First-principles data

Calculations on the aqueous half-reaction [TeO2(OH)4]²⁻ + 2 H⁺ + 2 e⁻ ⇌ [TeO2(OH)2]²⁻ + 2 H2O with PBE0-D3(BJ)/SMD//B3LYP-D4 with no outer waters (remark: the same calculation in ωB97M-V/SMD missed its lab check; the method's mean absolute error on like measurements is 0.38 V) yield a standard-state reduction potential referenced to SHE of 0.90 V.

With CCSD(T)//PBE0-D3(BJ), we obtain for the gas-phase reaction [HfI4]2 → 2 HfI4 (remark: not checked against measurements) a 298 K dissociation enthalpy of 31.9 kJ/mol.

Calculations on the gas-phase dissociative electron attachment e⁻ + BCpCl2 → BCl2 + Cp⁻ with r²SCAN-D4//ωB97X-D3(BJ) (remark: not checked against measurements) yield a reaction threshold energy from thermochemistry at 0 K of 1.62 eV.

Calculations on gaseous Mo(NtBu) (name: (tert-butylimido)molybdenum) with ωB97M-V without VV10//ωB97X-D3(BJ) (remark: a ground state's spin is unsure) yield a dipole moment μ of 0.58 D.

Calculations on a substitutional cobalt impurity at the cadmium site (CoCd) in wurtzite CdSe (chemical potentials referenced to the elemental phases) with r²SCAN+rVV10 with HSE06 band edges (remark: not checked against measurements) yield a defect formation energy E^f for a mid-gap Fermi level of 1.06 eV and a favored charge state for the Fermi level at the gap center of 0.00 e.

Calculations on cleavage on the (100) plane of cubic Al<sub>3</sub>Sc (Pm-3m) (L12 structure, cut between atomic planes 2.04 Å apart, with Al and Sc outermost on one side and Al on the other) with RPBE on rescaled r²SCAN geometries (remark: not checked against measurements) yield a relaxed work of separation W<sub>sep</sub> in the 1×1 surface cell (both surfaces combined) of 2.42 J/m², an unrelaxed work of separation (both surfaces combined) of 2.45 J/m² and a rigid-block cohesive strength estimated at the separation of maximum traction in r2SCAN of 18.3 GPa.

With optB88-vdW//r²SCAN+rVV10, we obtain for the reaction Ru(EtCp)(NC4H4) → Ru(EtCp)* + NC4H4* (Ru(EtCp)(NC4H4) = (ethylcyclopentadienyl)(pyrrolyl)ruthenium) at a full inhibitor layer of acetylacetone (enol) (bound by Hacac → C5H7O2* + ½ H2; 2.5 per nm²), less one molecule per cell, on clean Ru(0001) (surface cell area 1.57 nm²) (remark: not checked against measurements; the inhibitors move aside, over an unknown barrier) an E<sub>TS</sub> − E(separated reactants) of -1.21 eV, an E<sub>a</sub> from the adsorbed state of 0.15 eV, a ΔE<sub>TS</sub>, inhibited minus uninhibited surface, each at its best site of 1.94 eV and an E(adsorbed products) − E(separated reactants) of -1.70 eV.

With rev-vdW-DF2, we obtain for an adsorbed tantalum cluster of 6 atoms on single-layer WSe<sub>2</sub> (best structure from the search, no reaction with the substrate) (remark: the same calculation in r2SCAN+rVV10 missed its lab check; rests on an intact structure that is metastable against reacting with the surface) an E<sub>b</sub>/n relative to isolated adatoms (positive = attractive) of 3.70 eV, a detachment energy of one atom to an isolated adatom of 5.11 eV and an energy to split into supported clusters of 4 and 2 atoms of 6.36 eV.